{"compound": "MgRhGa2", "space_group": "Fm-3m, No. 225", "method": "r²SCAN", "formation energy [eV/atom]": -0.37}
{"compound": "PdTi9O20", "space_group": "I-4", "method": "r²SCAN", "modulus of rigidity (G) [GPa]": 63, "E-modulus [GPa]": 169}
{"compound": "Al35O3N33", "space_group": "P3m1, No. 156", "method": "r²SCAN", "magnetization M [μB per atom]": 0.00}
{"compound": "SmCuAl3", "space_group": "P4/nmm, No. 129", "method": "r²SCAN", "B0 [GPa]": 91}
{"compound": "LiTcO4", "space_group": "P-1, No. 2", "method": "r²SCAN", "elongation of the equilibrium morphology": 1.33, "flatness of the equilibrium crystal shape": 1.11, "relative area of the most exposed facet family in the Wulff construction [%]": 27, "weighted surface energy γ̄ (Wulff shape) [J/m²]": 0.16, "formation energy at a particle size of 5 nm [eV/atom]": -1.772, "sphericity of the equilibrium crystal shape": 0.85}
{"compound": "RbGd2H2O2", "space_group": "P6_3/mmc, No. 194", "method": "r²SCAN", "remark": "the magnetic order is undecided", "largest site-resolved magnetic moment [Bohr magnetons]": 6.89, "μ0M [T]": 1.59, "abs(P(EF)) [%]": 84, "energy by which FM order is favored over the best competing order [meV per magnetic atom]": -0.4}
{"compound": "SrBe2P2", "space_group": "P-3m1, No. 164", "method": "r2SCAN+rVV10", "B0 [GPa]": 81}
{"compound": "NaNb3Mo2O14", "space_group": "R32", "method": "HSE", "formation energy [eV/atom]": -2.34}
{"compound": "NdAc3Fe2Ga2O12", "space_group": "R32", "method": "HSE", "remark": "4f levels left out", "calculated minimum direct band gap [eV]": 3.95}
{"compound": "Ca12CuMg5Ir6O36", "space_group": "P-1", "method": "r²SCAN", "remark": "the magnetic order is undecided", "largest site-resolved magnetic moment [Bohr magnetons]": 1.13, "μ0M [T]": 0.09}
{"compound": "Nb", "space_group": "Pnma, No. 62", "method": "r²SCAN", "magnetization M [μB per atom]": 0.00}
{"compound": "Y2(CN2)3", "space_group": "R-3c, No. 167", "method": "r²SCAN", "crystal density [g/cm^3]": 2.76, "crystal binding energy relative to isolated atoms [eV/atom]": 6.36}
{"compound": "GaSe", "space_group": "C2/m, No. 12", "method": "vdW-DF-cx", "crystal density [g/cm^3]": 5.04, "energy above the convex hull of competing phases [meV per atom]": 10, "observed": "GaSe (hexagonal): density 5.03 g/cm³ (300 K)"}
{"compound": "Hg2Ni2O7", "space_group": "Fd-3m, No. 227", "method": "r²SCAN", "largest site-resolved magnetic moment [Bohr magnetons]": 0.38, "μ0M [T]": 0.20, "abs(P(EF)) [%]": 97, "energy by which FM order is favored over the best competing order [meV per magnetic atom]": 14.5}
{"compound": "NaSnN", "space_group": "P63mc", "method": "HSE", "calculated bandgap energy [eV]": 1.79}
{"compound": "Sr3Ca3CuNi4O15", "space_group": "C2, No. 5", "system": "element: O", "method": "r²SCAN", "O vacancy formation energy E_vac at the surface [eV]": 0.21}